- rutile TiO2 with 2 Al for Ti and 1 O vacancy in 8 formula units, lowest arrangement found, stress-free: LDA (remark: not checked against measurements; a lower form of the rutile cell exists) energy relative to 0.75 rutile TiO2 + 0.125 corundum Al2O3 235.2 meV per formula unit
- rutile-structured TiO2 with 4 aluminum substituted for titanium and 2 missing oxygen atoms per 16 formula units, relaxed to zero stress, lowest-energy configuration sampled: r2SCAN+rVV10 (remark: not checked against measurements) energy relative to 0.75 rutile TiO2 + 0.125 corundum Al2O3 175.0 meV per formula unit